According to r²SCAN with HSE06 band edges, a scandium trialuminide contact to AlGaN2(000-1) (remark: this method failed its lab check) has an electron barrier of 2.00 eV and a hole barrier of 2.18 eV.